First-principles data

According to r2SCAN+rVV10, a shorted capacitor of polar (Pca21) Hf0.5Zr0.5O2 (001) between Ti-ended TiN(111) electrodes (8 cation planes thick, ordered alloy, rock-salt TiN strained to fit the film, abrupt single-domain model, polarization counted from cubic fluorite, with 1/2 F added for each outermost cation at its top interface, polarized away from the top interface, at the interface that the polarization points away from) (remark: not checked against measurements) has an areal density of contacts from the film's O to the electrode's Ti of 22.7 per nm², a shortest length of contacts from the film's O to the electrode's Ti of 2.04 Å, a mean length of contacts from the film's O to the electrode's Ti of 2.18 Å, an areal density of contacts from the film's F to the electrode's Ti of 6.3 per nm², a shortest length of contacts from the film's F to the electrode's Ti of 2.04 Å and a mean length of contacts from the film's F to the electrode's Ti of 2.17 Å.

According to r2SCAN+rVV10, a metal–insulator–metal stack (P42/nmc ZrO2 (100) film, TiN (111) electrodes with Ti termination, short-circuited) (8 cation planes thick, clamped to the polar phase's lattice, pseudocubic indices, fourfold axis in the plane along the polar phase's long axis, rock-salt TiN strained to fit the film, abrupt single-domain model, at the wider of its two interfaces) (remark: not checked against measurements) has an areal density of contacts from the film's O to the electrode's Ti of 22.5 per nm², a shortest length of contacts from the film's O to the electrode's Ti of 2.09 Å, a mean length of contacts from the film's O to the electrode's Ti of 2.17 Å, an areal density of contacts from the film's Zr to the electrode's Ti of 26.3 per nm², a shortest length of contacts from the film's Zr to the electrode's Ti of 2.86 Å and a mean length of contacts from the film's Zr to the electrode's Ti of 3.35 Å.

According to r2SCAN+rVV10, a shorted metal-ferroelectric-metal structure of Pca2_1 Hf0.5Zr0.5O2(001) with C-terminated TiC(111) as top and bottom electrodes (8 cation planes thick, ordered alloy, rock-salt TiC strained to fit the film, single domain, polarization counted from cubic fluorite, at the interface that the polarization points toward) (remark: not checked against measurements; an electrode reconstructed; an interface reacted; the film reconstructed here) has an areal density of contacts from the film's O to the electrode's Ti of 11.4 per nm², a shortest length of contacts from the film's O to the electrode's Ti of 2.03 Å, a mean length of contacts from the film's O to the electrode's Ti of 2.07 Å, an areal density of contacts from the film's Hf to the electrode's C of 13.9 per nm², a shortest length of contacts from the film's Hf to the electrode's C of 2.26 Å and a mean length of contacts from the film's Hf to the electrode's C of 2.60 Å.

According to r2SCAN+rVV10, a shorted metal-ferroelectric-metal structure of Pca2_1 Hf0.5Zr0.5O2(111) with Ti(0001) as top and bottom electrodes (6 cation planes thick, ordered alloy, hcp Ti strained to fit the film, abrupt single-domain model, polarization counted from cubic fluorite, at the interface that the polarization points away from) (remark: not checked against measurements; the electrode is strained by up to 7.9%; an electrode reconstructed) has an areal density of contacts from the film's O to the electrode's Ti of 15.5 per nm², a shortest length of contacts from the film's O to the electrode's Ti of 1.94 Å, a mean length of contacts from the film's O to the electrode's Ti of 2.06 Å, an areal density of contacts from the film's Zr to the electrode's Ti of 17.7 per nm², a shortest length of contacts from the film's Zr to the electrode's Ti of 3.02 Å and a mean length of contacts from the film's Zr to the electrode's Ti of 3.36 Å.